Simulation summary

compound & system & theory & remark & principal component of A(¹⁷O) with the smallest absolute value [MHz] & ¹⁷O principal hyperfine coupling constant (middle by magnitude) [MHz] & largest-magnitude principal value of the ¹⁷O hyperfine tensor [MHz] & core contribution to the ¹⁷O Fermi contact term [MHz] \\
\hline
monoclinic HfO$_{2}$ & $\mathrm{Al_{Hf}}$-$\mathrm{Y_{Hf}}$ pair, charge -1, spin 1/2, about C1 symmetry, nucleus: O with 3 Hf at 2.04 to 2.13 Å, 4.9 Å from the atom with the most spin & HSE06 & this charge is never the stable one & -0.53 & -0.63 & -7.93 & 1.88 \\